Simulation summary

Cu (110), bare, reaction Ru(EtCp)2 → C14H17Ru* + H* (by C-H scission; Ru(EtCp)2 = bis(ethylcyclopentadienyl)ruthenium) at a full inhibitor layer of (dimethylamino)trimethylsilane (bound by SiMe3(NMe2) → SiC5H14N* + ½ H2; 1.9 per nm²), 1.08 nm² supercell, gas pressure 10 Pa | transition-state theory on rev-vdW-DF2//r²SCAN+rVV10 (remark: not checked against measurements; assumes that the H is carried off; with estimated vibrations) | log10(net TOF / s⁻¹) at 150 °C, without competing reactions: -15.1 | log10(net TOF / s⁻¹) at 250 °C, without competing reactions: -12.3 | log10(net TOF / s⁻¹) at 350 °C, without competing reactions: -10.5
amorphous HfO2 with 6.7 OH/nm², reaction Hf(NMe2)4 → HfC8H24N4(H)* (in which the surface's O-H bond parts, with what it took from the surface in brackets; Hf(NMe2)4 = tetrakis(dimethylamido)hafnium) at a full inhibitor layer of FC6H4NH2 (bound by FC6H4NH2 + OH* → C6H5NF* + H2O; 3.3 per nm²), 1.19 nm² supercell, gas pressure 10 Pa | transition-state theory on rev-vdW-DF2//r²SCAN+rVV10 (remark: not checked against measurements; one patch of a glass that a learned potential made; the product can fall back, so it assumes a further step that takes 1 s; with estimated vibrations) | log10(net TOF / s⁻¹) at 150 °C, without competing reactions: -14.5 | log10(net TOF / s⁻¹) at 250 °C, without competing reactions: -15.7 | log10(net TOF / s⁻¹) at 350 °C, without competing reactions: -16.5
amorphous SiO2 with 4.1 OH/nm², reaction CoCp(CO)2 → Co(C5H5)(CO)* + CO (CoCp(CO)2 = dicarbonyl(cyclopentadienyl)cobalt) at a full inhibitor layer of acetic acid (bound by AcOH + OH* → C2H3O2* + H2O; 3.4 per nm²), 1.45 nm² supercell, gas pressure 10 Pa | transition-state theory on r²SCAN+rVV10 (remark: not checked against measurements; from a constrained structure, not a true saddle; one patch of a glass that a learned potential made; the slab has a lower form; with estimated vibrations) | log10(net TOF / s⁻¹) at 150 °C, without competing reactions: -21.5 | log10(net TOF / s⁻¹) at 250 °C, without competing reactions: -17.4 | log10(net TOF / s⁻¹) at 350 °C, without competing reactions: -14.6
W (110), bare, reaction [C4H9S]* + Hf(NMe2)4 → NMe2* + [C4H9S]Hf(NMe2)3 (Hf(NMe2)4 = tetrakis(dimethylamido)hafnium) at a full inhibitor layer of butanethiol (bound by BuSH → C4H9S* + ½ H2; 6.1 per nm²), 1.48 nm² supercell, gas pressure 10 Pa | transition-state theory on optB88-vdW//r²SCAN+rVV10 (remark: not checked against measurements; an inhibitor lifts off the surface, over an unknown barrier; from a constrained structure, not a true saddle; the final products' energy is unknown; with estimated vibrations) | log10(net TOF / s⁻¹) at 150 °C, without competing reactions: -94.5 | log10(net TOF / s⁻¹) at 250 °C, without competing reactions: -77.7 | log10(net TOF / s⁻¹) at 350 °C, without competing reactions: -66.3
Ru (0001), bare, reaction Ru(tmm)(CO)3 → C7H5O3Ru* + H* (by C-H scission; Ru(tmm)(CO)3 = tricarbonyl(trimethylenemethane)ruthenium) at a full inhibitor layer of phenol (bound by phenol → C6H5O* + ½ H2; 2.5 per nm²), 1.57 nm² supercell, gas pressure 10 Pa | transition-state theory on rev-vdW-DF2//r²SCAN+rVV10 (remark: not checked against measurements; assumes that the H is carried off; with estimated vibrations) | log10(net TOF / s⁻¹) at 150 °C, without competing reactions: -21.2 | log10(net TOF / s⁻¹) at 250 °C, without competing reactions: -17.4 | log10(net TOF / s⁻¹) at 350 °C, without competing reactions: -14.8
H/O/TiN(111) with a full O layer on the next-layer N sites and an H:O ratio of 1:3, H sitting on O, reaction Ru(acac)2(CO)2 → Ru(acac)2(CO)* + CO (Ru(acac)2(CO)2 = bis(acetylacetonato)dicarbonylruthenium), 1.62 nm² supercell, gas pressure 10 Pa | transition-state theory on r²SCAN+rVV10 (remark: this method missed its lab check on sticking probabilities; the saddle may be that of another motion; with estimated vibrations) | log10(net TOF / s⁻¹) at 150 °C, without competing reactions: -17.8 | log10(net TOF / s⁻¹) at 250 °C, without competing reactions: -15.7 | log10(net TOF / s⁻¹) at 350 °C, without competing reactions: -14.2 | log10(net TOF / s⁻¹) at 450 °C, without competing reactions: -13.1